amorphous InGaZnO4 (cooled at 270 K/ps), O atom (bonded to 2 In and 2 Ga; 3.09 Å from the defect) at interstitial H (charge +1; as a hydroxyl; nearest metals Zn at 2.3 Å, In at 2.6 Å, Ga at 2.6 Å, Zn at 2.7 Å and In at 3.0 Å)
functional: DFT (r2SCAN)
remark: such values missed their lab check; a learned potential made the glass
¹⁷O quadrupole coupling constant (C_Q): 2.92 MHz
asymmetry parameter of the nuclear quadrupole interaction: 0.20

amorphous In₂O₃ (a-In₂O₃), O atom (bonded to 4 In at 2.13 to 2.50 Å) (the lower in coupling of 2 such), pristine, quenched model 1
functional: HSE06 on r²SCAN geometries
remark: such values missed their lab check; a learned potential made the glass
¹⁷O quadrupole coupling constant (C_Q): 1.38 MHz

amorphous In-Ga-Zn oxide (In:Ga:Zn = 4:1:1), O atom (bonded to 3 In and 1 Zn at 2.08 to 2.21 Å), defect-free, quenched sample 3
functional: DFT (r2SCAN)
remark: such values missed their lab check; a learned potential made the glass
¹⁷O quadrupole coupling constant (C_Q): 2.41 MHz
asymmetry parameter of the nuclear quadrupole interaction: 0.68

amorphous In-Ga-Zn oxide (In:Ga:Zn = 4:2:3), O atom (bonded to 1 In, 1 Ga and 1 Zn; to 2 In and 1 Ga without the defect; 2.48 Å from the defect) at interstitial H (charge -1; as H on metal; nearest metals In at 1.8 Å, In at 2.0 Å, Ga at 2.8 Å, Zn at 3.3 Å and Zn at 3.4 Å)
functional: DFT (r2SCAN)
remark: such values missed their lab check; a learned potential made the glass; usually not the lowest form at this charge; includes a lasting rearrangement of the glass
¹⁷O quadrupole coupling constant (C_Q): 4.57 MHz
asymmetry parameter of the nuclear quadrupole interaction: 0.80

a-InGaZnO (In:Ga:Zn = 1:3:2), O atom (bonded to 2 Ga and 1 Zn; 3.88 Å from the defect) at interstitial H (charge +1; as a hydroxyl; nearest metals Ga at 2.3 Å, Zn at 2.4 Å, Zn at 2.7 Å, Zn at 2.7 Å and Ga at 3.2 Å)
functional: HSE06 on r²SCAN geometries
remark: such values missed their lab check; a learned potential made the glass
¹⁷O quadrupole coupling constant (C_Q): 5.02 MHz

a-InGaZnO (In:Ga:Zn = 1:3:6), O atom (bonded to 1 In and 2 Ga; 2.81 Å from the defect) at interstitial H (charge -1; as a hydroxyl; nearest metals Zn at 2.4 Å, Zn at 2.4 Å, Zn at 2.6 Å, Ga at 2.7 Å and Ga at 2.8 Å)
functional: DFT (r2SCAN)
remark: such values missed their lab check; a learned potential made the glass; metals trap two of the electrons, and in HSE06 such forms are almost never as stable as charge +1; includes a lasting rearrangement of the glass
¹⁷O quadrupole coupling constant (C_Q): 5.52 MHz
asymmetry parameter of the nuclear quadrupole interaction: 0.29

amorphous indium zinc oxide with an atomic In:Zn ratio of 5:1, O atom (bonded to 4 In at 2.18 to 2.50 Å), pristine, quenched model 2
functional: HSE06 on r²SCAN geometries
remark: such values missed their lab check; a learned potential made the glass
¹⁷O quadrupole coupling constant (C_Q): 4.68 MHz

a-InGaZnO (In:Ga:Zn = 3:1:2), O atom (bonded to 3 In and 1 Zn at 2.06 to 2.30 Å), pristine, quenched model 3
functional: LAK on r²SCAN geometries
remark: such values missed their lab check; a learned potential made the glass; the sign means little, as η is near 1
¹⁷O quadrupole coupling constant (C_Q): 2.61 MHz

amorphous In-Ga oxide (In:Ga = 2:1), O atom (bonded to 2 In and 1 Ga; 3.57 Å from the defect) at interstitial H (charge +1; as a hydroxyl; nearest metals Ga at 2.4 Å, In at 2.4 Å, Ga at 2.6 Å, Ga at 2.6 Å and In at 2.8 Å)
functional: HSE06 on r²SCAN geometries
remark: such values missed their lab check; a learned potential made the glass; includes a lasting rearrangement of the glass
¹⁷O quadrupole coupling constant (C_Q): 5.18 MHz

amorphous Ga2O3, O atom (bonded to 3 Ga at 1.85 to 2.03 Å), defect-free, quenched sample 3
functional: LAK on r²SCAN geometries
remark: such values missed their lab check; a learned potential made the glass
¹⁷O quadrupole coupling constant (C_Q): 4.93 MHz

a-InGaZnO (In:Ga:Zn = 10:1:1), O atom (bonded to 4 In; to 3 In without the defect; 3.55 Å from the defect) at an O vacancy holding one H (charge +1; as H on metal; the missing O was bonded to 3 In; nearest metals In at 2.1 Å, In at 2.3 Å, In at 2.4 Å, In at 2.9 Å and Zn at 3.2 Å)
functional: DFT (r2SCAN)
remark: such values missed their lab check; a learned potential made the glass
¹⁷O quadrupole coupling constant (C_Q): 3.47 MHz
asymmetry parameter of the nuclear quadrupole interaction: 0.16

a-InGaZnO (In:Ga:Zn = 2:1:1), O atom (bonded to 1 In, 1 Ga and 1 Zn at 1.84 to 2.03 Å), pristine, quenched model 3
functional: LAK on r²SCAN geometries
remark: such values missed their lab check; a learned potential made the glass
¹⁷O quadrupole coupling constant (C_Q): 3.44 MHz